We ran r²SCAN on Zr6IrSb2 (P-62m) (+1.2% biaxial strain in the (0001) plane) and found that its average volume per atom is 22.2 Å³/atom.

We ran TPSS on Al2LuLaO6 (P4/mmm, #123) and found that its harmonic average of the effective mass of holes over crystal directions is 0.841 m_0.

We ran TM on B4PBiSb2 (Pmm2) (remark: doubtful: it includes the strain energy of another functional's geometry) and found that its heat of formation is 0.41 eV atom⁻¹.

We ran PET-MAD-S 1.6 (machine-learned potential) on HgSn2PbS4 (Cmmm, #65) and found that its heat of formation is -0.41 eV atom⁻¹.

When Fr3HBr2 (P-3m1, #164) is calculated with HSEsol (remark: doubtful), the harmonic average of the effective mass of holes over crystal directions is 5.739 m_0.

We ran LDA+SOC on Al6MoNb (P4/mmm, #123) and found that its electronic DOS in a window of about ±0.2 eV centered on the Fermi energy is 0.508 states/eV per atom.

When AlCu4Ni2 (C2/m, #12) is calculated with GGA-PBEsol, the electronic DOS in a window of about ±0.2 eV centered on the Fermi energy is 0.483 states/eV per atom.

We ran MACE-MPA-0 (machine-learned potential) on Al2YBP4 (Imm2, #44) (remark: without LO-TO splitting) and found that its maximum zone-center phonon frequency (no LO-TO splitting) is 875 1/cm.

We ran r²SCAN+D3(BJ) on In5GaP3Sb3 (P3m1) and found that its computed electronic band gap is 0.00 eV.

When Ir7Zr (Fm-3m, #225) (ε = +2% along [110], all other strain components zero) is calculated with GFN1-xTB (tight binding), the strain-induced change in total energy is 6.337 meV/atom and the uniaxial stress (tension positive) is 5.439 GPa.

When Ga2Zn3Se6 (R3, #146) is calculated with GGA-PBEsol, the harmonic average of the effective mass of holes over crystal directions is 0.698 m_0.

We ran LDA on Ta2Cr (I4/mmm) (+1% uniaxial strain along [110]) and found that its computed electronic band gap is 0.00 eV.

When Co2YSi2 (I4/mmm, #139) (5 GPa) is calculated with AM05, the electronic DOS in a window of about ±0.2 eV centered on the Fermi energy is 0.550 states/eV per atom.

We ran SOGGA11 on Al5Mn2Hf (I4/mmm, #139) and found that its magnetic moment per atom is 0.00 μ_B/atom.

When Zn4Pt5Co (P4/mmm, #123) ((001)-plane biaxial strain: +0.5%) is calculated with PBEsol+DMFT, the largest persistent d-electron local moment in the paramagnet is 1.861 μ_B and the largest instantaneous d-shell moment m_inst is 1.997 μ_B.

We ran HSE06+D3(BJ) on antimony(V) chloride (P2_1/c, #14) and found that its computed lowest direct band-gap energy E_dir is 2.964 eV and its harmonic average of the effective mass of holes over crystal directions is 2.291 m_0.